Simulation summary

* free-standing HfO₂ slab (parent phase: polar orthorhombic Pca21, orientation: (101), cation layers: 8), polar c direction, ε∥ = +3% (biaxial), both faces bare: r2SCAN+rVV10 (remark: this method missed its lab check; it may have no barrier to the lower form; only metastable) interlayer relaxation between cation layers 7 and 8 relative to the bulk (numbered from the positive polar surface) -7.8 %
* a free-standing (100) film of 8 cation layers cut from tetragonal (P42/nmc) Hf0.5Zr0.5O2, indexed on a 3.6 × 3.6 × 5.2 Å cell, Hf and Zr in alternate planes, at -3% biaxial strain, bare: r2SCAN+rVV10 (remark: this method missed its lab check; the film left that phase as it relaxed, and what it became depends on the search) relative change in interlayer spacing from the bulk value for cation layers 7 and 8 (layer 1 at the face with the higher vacuum level) -12.1 %